1. Cd5PbS6 (C2/m): PBEsol V/N 21 Å3/atom
2. Ga₃InLa₄(112̄0) surface (R3̄m), 8.0 Å thick film: PET-MAD-S 1.6 (machine-learned potential) (remark: doubtful: the cell's symmetry or starting geometry may have kept it from a lower structure) surface formation energy 0.9 J/m2
3. AlTi₂O (P6₃/mmc), neutral point defect Ti_Al, 32-site supercell: r²SCAN average outward displacement of the defect's nearest neighbors 0.024 Å, maximum host-atom displacement Δr_max 0.069 Å
4. Ag₃ICl₂Br₆ (C2/m): PBEsol V/N 28 Å3/atom